According to LDA, C12H4F4Cl2O2 (P-1) (remark: doubtful) has an average electron effective mass of 3.13 m₀.
According to mBEEF, trigonal S2Se4Zr3 (P3m1) has an average electron effective mass of 0.59 m₀.